Calculated properties

| Formula | Symmetry | System | experimental value | Method | Remark | Formation energy from the elements [eV per atom] |
|---|---|---|---|---|---|---|
| ordered Mg$_{0.5}$Hg$_{0.5}$S$_{5}$ | C2/m, #12 | - | - | r2SCAN+D3(BJ) | doubtful: it includes the strain energy of another functional's geometry | -0.12 |
| gold lead tin phosphide Au$_{4}$PbSnP$_{4}$ | Amm2, #38 | - | - | DFT-r2SCAN | doubtful: it includes the strain energy of another functional's geometry | -0.16 |
| Pb$_{4}$P$_{2}$S$_{5}$Te$_{2}$ | R-3m, #166 | - | - | r2SCAN+rVV10 | - | -0.35 |
| SnP | P63/mmc | started as NiAs type | - | DFT-r2SCAN | doubtful: it includes the strain energy of another functional's geometry | 0.07 |
| SnGeSi$_{2}$O$_{8}$ | Pm, #6 | - | - | TPSS | doubtful: it includes the strain energy of another functional's geometry | -2.14 |
| Al$_{3}$As$_{2}$Sb | P3m1, #156 | - | - | DFT-PBE | - | -0.35 |
| Al$_{2}$In$_{2}$O$_{3}$S$_{3}$ | R3, #146 | - | - | DFT-PBE | - | -1.25 |
| ordered TaSi$_{0.5}$Ge$_{0.5}$ | Pmm2, #25 | - | - | DFT-PBEsol | - | -0.27 |
| PdPtNi$_{2}$ intermetallic | P2/m, #10 | - | - | SevenNet-0 (machine-learned potential) | - | 0.01 |
| SiGe | Pmma | - | - | DFT-PBEsol | - | 0.02 |
| lutetium gallium scandium oxide Lu$_{2}$GaScO$_{6}$ | P-6m2, #187 | - | - | MACE-MPA-0 (machine-learned potential) | - | -3.34 |
| lithium silver germanide LiAg$_{2}$Ge | Fm-3m, #225 | - | - | DFT-r2SCAN | - | -0.13 |
| manganese cobalt cadmium oxide Mn$_{3}$Co$_{4}$CdO$_{12}$ | Im-3, #204 | - | - | PBE+U | - | -1.48 |
| Ba3HfTi2O9 | P4/mmm | - | - | DFT-PBE | doubtful: it includes the strain energy of another functional's geometry | -3.16 |
| vanadium tantalum carbide VTa$_{5}$C$_{6}$ | P-3m1, #164 | - | - | DFT-r2SCAN | - | -0.70 |
| bismuth ruthenium iron oxide Bi$_{2}$RuFeO$_{6}$ | R3, #146 | - | - | DFT-r2SCAN | doubtful: it includes the strain energy of another functional's geometry | -1.27 |
| MnGaAlS4 | - | sheet | - | DFT-PBE | - | -0.66 |
| zinc-blende vanadium nitride | - | - | VN (Fm-3m): formation enthalpy -217.1 kJ/mol, or -1.125 eV/atom (298.15 K) | PET-OMAD-S (machine-learned potential) | - | -1.00 |
| GaAlAsSb | R3m | - | - | PET-MAD-S 1.6 (machine-learned potential) | - | -0.38 |
| β-indium monoselenide | P6$_{3}$/mmc, #194 | - | InSe (phase not stated): formation enthalpy -118 kJ/mol (powder, 298.15 K, uncertainty 13 kJ/mol, auxiliary data not documented, oxygen combustion calorimetry) | PBE+D3(BJ) | - | -0.48 |
| cesium niobium aluminum germanide Cs$_{3}$NbAl$_{2}$Ge$_{3}$ | P-62m, #189 | - | - | DFT-PBEsol | doubtful: it includes the strain energy of another functional's geometry | 0.21 |
| AsP3 | Cm | - | - | DFT-r2SCAN | doubtful: it includes the strain energy of another functional's geometry | 0.04 |
| ordered Ga$_{0.5}$Al$_{1.5}$O$_{3}$ | R3, #146 | - | - | DFT-PBEsol | - | -2.85 |
| NbTaNaKO$_{6}$ | Pmmm, #47 | - | - | DFT-PBEsol | - | -2.75 |
| ordered Ta$_{0.25}$Nb$_{0.75}$C | Cmmm, #65 | - | - | DFT-PBE | - | -0.63 |
| Zn$_{4}$Li$_{4}$AsP$_{3}$ | P-43m, #215 | - | - | SevenNet-0 (machine-learned potential) | - | -0.55 |
| Sb2WS6 | Aea2 | - | - | DFT-PBEsol | - | -0.20 |
| orthorhombic iridium monosilicide | - | - | formation enthalpy -128 kJ/mol (298 K) | PET-MAD-S 1.6 (machine-learned potential) | - | -0.74 |
| Sn$_{2}$GePb$_{2}$ | R3m, #160 | - | - | MACE-MPA-0 (machine-learned potential) | - | 0.17 |
| tantalum diselenide | - | nanosheet | - | DFT-PBEsol | - | -0.81 |
| ordered Cs$_{0.5}$K$_{0.5}$I | P-3m1, #164 | - | - | DFT-r2SCAN | - | -1.85 |
| GaIn$_{2}$Sb$_{2}$As | Imm2, #44 | - | - | DFT-r2SCAN | - | -0.26 |